orthorhombic Au3Ge in Pmmn, orthorhombic
functional: PBEsol
bulk elastic modulus: 138 GPa

monoclinic Cu3Fe2Co in Pm, monoclinic
functional: PBEsol+DMFT
maximum PM-phase persistent d-shell moment: 2.107 μ_B
maximum equal-time d-shell moment: 2.497 μ_B

tetragonal SrEuAu4Sn4 in P4mm, tetragonal
functional: PBEsol
unit cell dimension a: 4.609 Å
c: 11.38 Å
density ρ: 10.32 g/cc
average nearest-neighbor distance: 2.854 Å

hexagonal SrAuAs in P-6m2, hexagonal
functional: PBEsol
second-order elastic constant C13: 26.27 GPa
second-order elastic constant C33: 84.67 GPa
second-order elastic constant C44: 24.81 GPa
Poisson's ratio from the Hill-averaged bulk and shear moduli: 0.288
isotropic aggregate VP: 3.608 km s⁻¹
polycrystalline shear wave velocity: 1.969 km s⁻¹

cubic CoNi3Se4 in P-43m, cubic, (110) biaxial strain, ε = -0.5%
functional: mBEEF
total magnetic moment per atom: 0.15 μB/atom

InSb3S3Te3 in Pm
functional: HSE06+D3(BJ)
computed smallest direct gap: 0.985 eV

cubic Pb3CdTe4 in P-43m, cubic
functional: GFN1-xTB (tight binding)
lowest optical-branch frequency at the BZ center (negative for an imaginary mode): -26.36 cm^-1

tetragonal AgInGa5 in P4/mmm, tetragonal
functional: LDA
density of electronic states g(E) within roughly 0.2 eV on either side of the Fermi level: 0.394 states/eV per atom

orthorhombic Ba2BiTaO6 in Pmm2, orthorhombic, [010] axis strained by -3%, remaining dimensions unchanged
functional: PBEsol
ΔE vs. the undeformed cell: 6.477 meV atom⁻¹
uniaxial stress (tension positive): -3.735 GPa

BiF3 in P63/mmc, at 2.5 GPa
functional: HSE06+BSE
binding energy of the lowest zero-momentum exciton: 0.783 eV
energy of the first bright exciton: 6.089 eV
threshold energy for strong absorption (10 per micrometer): 5.861 eV
reflectance at 589 nm: 12.35 %
index of refraction at 589 nm: 2.084
expt.: BiF3 (phase not stated) at ambient pressure: refractive index = 1.74 (at 589 nm)

orthorhombic BaSr2Li4 in Immm, orthorhombic
functional: r2SCAN
density of electronic states g(E) within roughly 0.2 eV on either side of the Fermi level: 0.767 states/eV per atom

triclinic ordered Al0.25Ga0.75Te0.25Se0.25S0.5 in P1, triclinic, ordered, space group P1, 50% unlike pairs
functional: rev-vdW-DF2
remark: doubtful: it relaxed to a cell whose proportions differ from the given one's by over 8%
energy relative to the Cm ordering: 14.12 meV atom⁻¹